PBEsol predicts that Ba$_{3}$CoNb$_{2}$O$_{9}$ in P-3m1, #164 ([0001]–[11-20] shear strain: +6.75%) has a theoretical bandgap energy of 0.00 eV. PBEsol predicts that CoMnF$_{6}$ in R-3, #148 has a theoretical bandgap energy of 0.31 eV.